Crystal  Case  Method  Remark  Result
antiparallel bilayer of GaS on H-MoTe2 in AbA CbbC stacking  anion positions in capital letters, lowest plane first, strained to remove the lattice mismatch  DFT (LDA)  not checked against measurements  energy relative to AbA BaaB stacking 20.77 meV per unit cell; interlayer spacing d (between the facing atomic planes) 3.266 Å; potential step (top vacuum minus bottom vacuum) 8.7 mV; rigid-layer shear mode frequency 13.1 cm^-1; rigid-layer LBM frequency 23.9 cm^-1
bilayer of GaSe-type Ga2SSe (Se-Ga-Ga-S from the bottom) on H-MoTe2 with its upper layer shifted 5/6 of the cell's long diagonal from AbA AccA stacking  sites lettered from the bottom, anions in capitals, strained to a common lattice, AbA BaaB is at 1/3  r2SCAN+rVV10  not checked against measurements  energy relative to AbA BaaB stacking 48.34 meV per unit cell; interlayer spacing d (between the facing atomic planes) 3.830 Å; potential step (top vacuum minus bottom vacuum) -183.8 mV
an antiparallel bilayer of GaSe-type AlS on H-MoTe2 in AbA AccA stacking  sites lettered from the bottom, anions in capitals, strained to a common lattice  DFT (LDA)  not checked against measurements  energy relative to AbA BaaB stacking 61.47 meV per unit cell; interlayer spacing d (between the facing atomic planes) 3.919 Å; potential step (top vacuum minus bottom vacuum) 1.2 mV